We ran r²SCAN shifted to the HSE06 gap + SOC on Br2Cl4Cs2Po (I4/mmm, #139) and found that its refractive index at long wavelengths is 2.04, its electronic permittivity is 4.17, its refractive index at 589 nm is 2.21, its birefringence at long wavelengths is 0.152, its birefringence at 589 nm is 0.259 and its Abbe number is 5.8.
We ran r²SCAN shifted to the HSE06 gap on SrPdO3 (strontium palladium oxide) (Cmcm, #63) and found that its refractive index at long wavelengths is 2.68, its electronic permittivity is 7.18, its refractive index at 589 nm is 3.00, its birefringence at long wavelengths is 0.409, its birefringence at 589 nm is 0.622 and its onset of direct absorption at 1 per μm is 2.48 eV.